Crystal & Symmetry & System & Theory & Remark & Result \\
\hline
Y$_{4}$AsO$_{4}$Cl & P2/m, #10 & +1% strain applied along the [010] axis & LDA & - & CBM effective mass 0.64 m_e \\
ordered Cd$_{0.5}$Zn$_{0.5}$Te & P$\bar{4}$m2, #115 & (110)-plane biaxial strain: -1.2% & PBE & - & theoretical energy gap 0.93 eV \\
RhCuAl$_{4}$ & P4/mmm, #123 & - & PW91 & doubtful: it includes the strain energy of another functional's geometry & E$_{f}$ -0.37 eV per atom \\
MgCo$_{7}$O$_{8}$ & P3m1, #156 & - & PBEsol+U & not the ground state & net spin moment 1.31 μB/atom \\
CuZnS$_{2}$ & Pmc2$_{1}$, #26 & - & HSE06 & - & theoretical energy gap 0.00 eV \\
TaCo$_{4}$Al & P$\bar{3}$m1, #164 & NSP calculation & PBEsol & - & electronic DOS in a window of about ±0.4 eV centered on the Fermi energy 1.276 states/eV per atom; ΔE vs. the FM-initialized calculation 11.93 meV per Co atom \\
Hf$_{3}$GeO$_{8}$ & C2/m, #12 & - & MS2 & doubtful: it includes the strain energy of another functional's geometry & E$_{f}$ -3.16 eV per atom \\
In$_{2}$GeSiO$_{7}$ & Cm, #8 & - & AM05 & - & average volume per atom 12.5 Å3/atom \\